Calculated properties

Co2Cu2Ag3Al (P4mm) / r2SCAN meta-GGA / atomic volume: 13.8 Å³ per atom
A-type gadolinium(III) oxide(11-20) surface, film thickness 5.6 Å / DFT (PBEsol) / electron affinity: 1.82 eV [measured: Gd2O3 (Ia-3): electron affinity 2.5 eV]
orthorhombic Ag12Sb3Sn (Fmm2, #42) / r2SCAN meta-GGA / atomic volume: 19.3 Å³ per atom
tetragonal Al3Ru2 (I4/mmm, #139) / r2SCAN-L / average DOS within approximately ±0.4 eV of the Fermi level: 0.324 states/eV per atom
tetragonal CrV8(101) surface (I4/mmm, #139), film thickness 8.4 Å / HSE06 hybrid DFT / average DOS within approximately ±0.2 eV of the Fermi level: 0.938 states/eV per atom
Hf2Zr3CrN6 (P-3m1), Mo substituting for Hf, 1 in 6 / r2SCAN meta-GGA (remark: doubtful: two programs disagree under PBEsol) / substitution energy E_sub: 2.87 eV
hexagonal Sc5Si3 (P6_3/mcm, #193), W_Sc (15-fold site), 1-in-30 replacement / optB88-vdW (remark: doubtful: it includes the strain energy of another functional's geometry) / substitution energy E_sub: 1.88 eV
trigonal NbS5Se3W3 (P3m1, #156) / rev-vdW-DF2 / average DOS within approximately ±0.4 eV of the Fermi level: 0.214 states/eV per atom
Li3PS4 (Pmn21), neutral Ar interstitial, 32-atom cell / r2SCAN meta-GGA / maximum change in position of a host atom: 1.553 Å
monoclinic Mo5S3Se7 (Cm, #8) / r2SCAN meta-GGA (remark: doubtful: it includes the strain energy of another functional's geometry) / formation energy from the elements: -0.82 eV atom⁻¹
monoclinic Ag2Al (P2_1/m, #11) / r2SCAN+SOC / average DOS within approximately ±0.2 eV of the Fermi level: 0.256 states/eV per atom
orthorhombic Cu3NiRu3 (Fmm2, #42) / r2SCAN meta-GGA / atomic volume: 12.4 Å³ per atom
hexagonal AlFe3Y2(10-10) surface (P6_3/mmc, #194), film thickness 8.9 Å / r2SCAN meta-GGA / average DOS within approximately ±0.2 eV of the Fermi level: 0.833 states/eV per atom / spin polarization ratio near the Fermi energy: -33.90 % / maximum site-projected spin moment: 2.824 Bohr magnetons
tetragonal Cu2O2Sr (I4_1/amd, #141), Te_Cu, 1-in-12 replacement / r2SCAN meta-GGA (remark: doubtful) / total spin magnetic moment of the cell: 0.500 Bohr magnetons / maximum site-projected spin moment: 0.083 Bohr magnetons
tetragonal BaGa4Pd3 (P4/mmm, #123), neutral Ba_i, supercell of 32 atoms / r2SCAN meta-GGA / maximum change in position of a host atom: 0.323 Å
hexagonal AuCaP(11-20) surface (P6_3/mmc, #194), film thickness 8.5 Å / r2SCAN meta-GGA / ionization potential: 4.27 eV